First-principles data

[PBEsol] Mg4IrCu3 (P4/mmm), neutral Ir vacancy, 32-atom cell: average DOS within approximately ±0.4 eV of the Fermi level = 0.357 states/eV per atom